Al3InP4 (P-4m2, No. 115), substitutional tin on the aluminum site (Sn_{Al}) (site 1 of 2), 1 out of 12 | DFT-HSE06 (remark: doubtful: the cell isn't fully relaxed) | energy of substitution 2.44 eV
La4As3N (Pm-3m, No. 221) | DFT-r2SCAN | ΔHf -1.54 eV atom⁻¹
CuRuCaSrO6 (R3, No. 146) | DFT-PBEsol | highest spin magnetic moment among all atomic sites 1.080 μB
HfNi2ZnAl4 (I4/mmm), neutral Hf-on-Zn antisite, 32-atom cell, from the pure elements | r²SCAN+rVV10 | formation enthalpy 0.45 eV
stannite copper zinc silicon sulfide (I-42m, No. 121) | DFT-HSE06 | calculated largest eigenvalue gap in the neighborhood of the Fermi level 2.586 eV | calculated energy separation between the highest filled and lowest empty states 2.586 eV; vs measured: Cu2ZnSiS4 (α, orthorhombic): band gap = 3.04 eV
Sc3RhGa2 (P4/mmm), (110) surface, 9.3 Å film | DFT-r2SCAN | work function 3.91 eV
AuCsTe2Se (C2/c, No. 15), (1 1 0)-oriented surface, 11.6 Å thin film | DFT-HSE06 | average nearest-neighbour interatomic distance 2.812 Å | height difference between the highest and lowest nuclei in the film 9.495 Å | minimum distance between any two atoms 2.528 Å
Zr2O (P-3m1, No. 164), (11-20)-oriented surface, 6.5 Å thin film | SevenNet-l3i5 (machine-learned potential) | E_surf 0.86 J m-2
CuAgCs2O4 (Amm2, No. 38), (0 1 0)-oriented surface, 7.8 Å thin film | PBEsol+DMFT | maximum dynamically screened moment of a d shell in the paramagnetic state 0.022 μB | maximum short-time (τ = 0) d-shell moment 0.828 μB
In2TeSe (Cm, No. 8), freestanding sheet, 2 layers thick | DFT (LDA) (remark: doubtful) | ionization energy 5.18 eV
PtYSi (Pnma, No. 62), substitutional lutetium on the yttrium site (Lu_{Y}), 1 out of 8 | DFT-HSE06 | N(E) within ~0.4 eV of EF 0.306 states/eV per atom
arsenopyrite-type FeAsSe, (1 0 0)-oriented surface, 10.7 Å thin film | HISS | calculated minimum direct energy gap 1.472 eV; vs measured: bulk FeAsSe (arsenopyrite type, P21/c): band gap = 0.6 eV (ceramic, thermal gap, from resistivity at 600-900 K, resistivity vs temperature)
SrAl4O7 (strontium dialuminate) (C2/c, No. 15), substitutional scandium on the aluminum site (Sc_{Al}) (site 2 of 2), 1 out of 8 | DFT-HSE06 | calculated largest eigenvalue gap in the neighborhood of the Fermi level 5.441 eV | calculated energy separation between the highest filled and lowest empty states 5.441 eV; vs measured: SrAl4O7 (C2/c): optical gap = 5.11 eV (powder, doped with 15% Dy3+, combustion synthesis, UV absorption)
Ni2Cu4Al (R3m), (11-20) surface, 3.8 Å film | DFT-r2SCAN | magnetization M 0.19 μB/atom
Na (Im-3m) | DFT-r2SCAN | unit-cell parameter a 4.225 Å | density 1.012 g/cm³ | average nearest-neighbour interatomic distance 3.659 Å | minimum distance between any two atoms 3.659 Å; vs measured: a = 4.24 Å (bcc, equilibrium value at absolute zero), density = 0.971 g/cm³ (cubic, 298 K)
ZrTl4Te4 (C2/m, No. 12), substitutional iodine on the tellurium site (I_{Te}) (next to 4 Tl and 2 Zr), 1 out of 12 | DFT-HSE06 | energy of substitution 0.17 eV